[DFT (r2SCAN)] Sr2AgGe2 in C2/m: calculated electronic band gap = 0.0 eV
[DFT (r2SCAN)] Cu₅Zn in C2/m, No. 12: ε_1 at 633 nm = -13, imaginary permittivity ε″ at 633 nm = 3.8
[DFT (r2SCAN)] Ca₄CuZn₃ in Pmm2, No. 25: ε_2 at 0.5 eV excluding the intraband (Drude) term = 69, ε_2 at 0.75 eV excluding the intraband (Drude) term = 42, ε_2 at 1 eV excluding the intraband (Drude) term = 22, ε_2 at 1.25 eV excluding the intraband (Drude) term = 19, ε_2 at 1.5 eV excluding the intraband (Drude) term = 12, ε_2 at 2 eV excluding the intraband (Drude) term = 6.8
[DFT (r2SCAN)] NaLuAs2O7 in C2: effective mass of holes at 2° to the ab-plane normal = 4.5 m0, valence-band hole effective mass at an angle of 2° to a = 5.9 m0, m*_h,b = 6.4 m0
[DFT (r2SCAN)] CuTa₂O₆ in Immm, No. 71: bulk modulus K = 204 GPa
[r²SCAN+rVV10] C₁₄H₁₆N₂O₈Zn in P-1, No. 2: formation enthalpy = -0.4 eV per atom
[DFT (r2SCAN)] Sc₆Fe₂Te in Immm, No. 71: formation enthalpy = -0.2 eV per atom
[hybrid DFT (HSE06)] Na₃ErV₂O₈ in P2₁/c, No. 14 (remark: 4f levels left out): calculated E_g^dir = 5.32 eV
[r²SCAN+U] KMnNpO₆ in P312, No. 149: magnitude of the Mn spin magnetic moment with spin-orbit coupling = 2.57 Bohr magnetons, net spin moment μ_S from a spin-orbit calculation = 2.99 μB per formula unit
[r²SCAN+U+rVV10] TlCdFe₂Cl₈ in P1, No. 1: electron effective mass = 15.00 m0
[DFT (r2SCAN)] Ti₂InN in R-3m, No. 166: ε_2 at 0.5 eV excluding the intraband (Drude) term = 48, ε_2 at 0.75 eV excluding the intraband (Drude) term = 37, ε_2 at 1 eV excluding the intraband (Drude) term = 32, ε_2 at 1.25 eV excluding the intraband (Drude) term = 28, ε_2 at 1.5 eV excluding the intraband (Drude) term = 24, ε_2 at 2 eV excluding the intraband (Drude) term = 21
[r²SCAN+U] MgZnMn₂O₆ in R3, No. 146: effective mass of electrons in the (001) plane = 3.7 m0, effective mass of electrons along the crystallographic c axis = 2.6 m0